DFT results

HSE06 predicts that KSrBr₃ (space group R3̄, no. 148) has a calculated electronic band gap of 5.81 eV.